Calculated properties

Formula, Space group, Case, Functional, Remark, Result
"Os2Al3-type Ru2Al3(110) surface with an annealed, randomly deposited O coverage of 7.7 nm⁻²", -, "ensemble average over 2 supercells, each 155 Å² in surface area", PBEsol + Boltzmann transport, the same calculation in r2SCAN missed its lab check on pure metals, "diffusivity of surface scattering, 1 - p (0 if perfectly specular) 0.777; direction-averaged (ρ − ρ_bulk)·d per surface of a thick film 38.49 μΩ cm nm; surface-scattering contribution to the resistivity–thickness product per surface, thick-film limit, current along [1-10] 25.76 μΩ cm nm; surface-scattering contribution to the resistivity–thickness product per surface, thick-film limit, current along [001] 51.22 μΩ cm nm"
the aqueous cleavage of the Si-H bond of SiH3-H by F⁻, -, "3 further explicit waters, etchant at 1 mol/L, associative path", ωB97M-V/C-PCM//B3LYP-D4, this method missed its lab check, "Gibbs free energy of association of the separated reactants into the reactant complex at 25 °C 31.7 kJ/mol; Gibbs free energy change at 25 °C from the separated reactants to transition state 1 (Si-F bond-forming step) 59.6 kJ/mol; ΔG(INT) vs. separated reactants (adduct, 25 °C) 47.8 kJ/mol; Gibbs free energy ΔG at 25 °C of the second transition state, in which the Si–H bond breaks and hydrogen is transferred, referenced to infinitely separated reactants 101.9 kJ/mol; ΔG of the product complex vs. separated reactants (25 °C) -27.7 kJ/mol"
Ce-doped polar orthorhombic Hf0.5Zr0.5O2 (Pca2₁) with Ce on 12.5% of cation sites, -, "(001) film, 0% biaxial strain, Hf14Zr14Ce4O64 SQS cell, single domain, axis 1 = long axis, axis 3 ∥ P (fluorite reference)", PBEsol, not checked against measurements, elastic modulus C11 349 GPa; elastic modulus C22 374 GPa; elastic modulus C33 369 GPa; elastic modulus C23 135 GPa; elastic modulus C13 120 GPa; elastic modulus C12 145 GPa
"Mo(110), with half a layer of O in threefold hollows (2×1)", -, "F atom (bonded to C; one of 3 alike) of intact adsorbed hexafluorobutadiene, coverage 0.89 per nm²", RPBE ΔSCF on r2SCAN+rVV10 geometries, not checked against measurements; a bond of the surface opens, "F 1s BE shift (adsorbate-free surface's work function added, ref. C-bound F in C4F6 gas, 1.31 Å from its non-H neighbor) -3.73 eV"
gaseous Cl2, -, name: chlorine, r2SCAN-D4//ωB97X-D3(BJ), -, adiabatic ionization energy 11.21 eV
"amorphous multicomponent oxide with In, Ga and Zn cations in a mole ratio of 3:1:2", -, "Zn atom (bonded to 4 O at 1.93 to 2.02 Å), quenched, defect-free, sample ID 6", HSE06 on r2SCAN geometries, such values missed their lab check; a learned potential made the glass, ⁶⁷Zn quadrupolar coupling constant C_Q 15.5 MHz
gas-phase reaction NbCl4(NiPr2) → NbCl4 + NiPr2, -, -, r2SCAN-D4//PBE0-D3(BJ), not checked against measurements, BDE at 298 K 239.8 kJ/mol
aminated monoclinic HfO2(001) with bridging NH2 at 3.8 per nm² and bridging OH at 3.8 per nm², -, "etch step *Hf + *OH + HBr(g) → *Hf-Br + H2O(g) (HBr turning OH into H2O), 1.06 nm² surface cell", transition-state theory on rev-vdW-DF2//r2SCAN+rVV10, "not checked against measurements; a lower path may exist; the products lie above the transition state; the surface is metastable, as it has a lower form", "log10 r (r in s⁻¹ per free site) from the gas phase at 1 Torr, 250 °C 4.0; log10 r (r in s⁻¹ per free site) from the gas phase at 1 Torr, 600 °C 3.4; common logarithm of the elementary-step rate constant in s⁻¹ at 25 °C, referenced to the adsorbed state 11.1; common logarithm of the elementary-step rate constant in s⁻¹ at 250 °C, referenced to the adsorbed state 11.6; common logarithm of the elementary-step rate constant in s⁻¹ at 600 °C, referenced to the adsorbed state 11.9"
α-quartz silica, "P3221, no. 154", "boron replacing silicon, charge 0, spin 1/2, about C1 symmetry, nucleus: B with 3 O at 1.37 Å, part of the defect, 2.39 Å from the atom with the most spin", r2SCAN on HSE06 geometries, in a test radical the isotropic part was over 25% off the all-electron value, isotropic ¹¹B hyperfine coupling constant -0.34 MHz; ¹¹B anisotropic hyperfine constant b (A∥ = a + 2b) 1.32 MHz
gaseous WFCl3⁻, -, "quartet, anion of: trichlorofluorotungsten", ωB97M-V//ωB97X-D3(BJ), "the doublet is spin-contaminated, so the true gap may differ much", ΔE_elec (doublet − quartet) 0.26 eV
two adjacent S vacancies on the same face of suspended single-layer 1T-SnS2, -, -, dielectric-dependent range-separated hybrid r2SCAN, -, highest stable charge state 2 e; smallest stable q (signed) -2 e
a-HfO2/a-In3GaZn2O8 stack, -, "O atom (bonded to 1 H at 0.98 Å, 1 Ga at 1.93 Å and 1 In at 2.24 Å; bonded to the added H; 6.1 Å into the amorphous In3GaZn2O8 from the interface) at Sn on In's site with added H (charge +2; 4.4 Å into the amorphous In3GaZn2O8 from the interface) in a stack", r2SCAN ΔSCF on HSE06 geometries, atoms' shifts narrowly missed their lab check; one small model of the interface, O 1s binding energy shift relative to the average inside the defect-free amorphous In3GaZn2O8 2.44 eV
"amorphous multicomponent oxide with In, Ga and Zn cations in a mole ratio of 5:1:3", -, "O atom (bonded to 1 In, 1 Ga and 2 Zn; 2.89 Å from the defect) at an O vacancy (charge 0; the missing O was bonded to 2 In and 2 Zn; nearest metals Zn at 1.7 Å, Zn at 1.8 Å, In at 2.4 Å, In at 2.7 Å and Zn at 2.7 Å)", HSE06 on r2SCAN geometries, such values missed their lab check; a learned potential made the glass, ¹⁷O QCC (C_Q) 2.71 MHz
α-alumina, -, "ruthenium replacing aluminum, μ_tot(q = +2) = 3 μB, μ_tot(q = +1) = 2 μB", DD-r2SCAN, -, ΔQ (+2/+1) 0.96 amu^½ Å; largest shift in atomic position between the relaxed +2 and +1 charge states 0.09 Å
perovskite-type SrTiO3 in which zirconium replaces 5 of the titanium atoms in 8 formula units, -, "single stress-free SQS, space group P1, pseudocubic axes a ≤ b ≤ c, single-domain response at 0 K and constant strain", r2SCAN+rVV10 with PBEsol's Born charges and ε∞, "this method missed its lab check; the cell is polar, so this may be a frozen ferroelectric's response; omits the quantum motion that keeps real SrTiO3 non-polar", average total (electronic + ionic) dielectric constant 55.5; ε_s along a 48.2; static permittivity in the b direction 52.4; static dielectric constant along c 65.9
the reaction Cu(hfac)(cod)* → Cu(cod)* + hfac* on Cu(111), -, "cod: 1,5-cyclooctadiene, hfac: hexafluoroacetylacetonate", RPBE//rev-vdW-DF2, this method puts whole depositions too far uphill, ΔE_r (each adsorbed species calculated separately) 0.00 eV